Simulation summary

| compound | space group | method | electron-phonon coupling λ |
|---|---|---|---|
| L12 AgAu3 | Pm-3m | linear response in PBEsol | 0.16 |
| cubic intermetallic Hg$_3$In | Pm$\bar{3}$m | linear response in PBEsol | 0.97 |
| hexagonal intermetallic Ba$_5$Al$_5$Pb | P$\bar{6}$m2 | linear response in PBEsol | 0.39 |
| BaPtGe2 | Cmcm | linear response in PBEsol | 0.62 |
| hexagonal La$_2$Cu$_2$I (lanthanum copper iodide) | P$\bar{6}$m2 | linear response in PBEsol | 0.54 |
| D022 NbGa$_3$ | - | linear response in PBEsol | 0.12 |
| tetragonal intermetallic InBi | P4/nmm | linear response in PBEsol | 0.39 |
| SrCu4Ag | Cmmm | linear response in PBEsol | 0.25 |